NiYSiN (space group #129), (100)-oriented surface, 9.0 Å thin film
functional: r2SCAN meta-GGA
E_surf: 1.85 J m⁻²